When the (100) Nb3MoCN2 surface [Immm] (t_film = 10.9 Å) is calculated with r²SCAN, the specific surface energy is 1.7 J/m².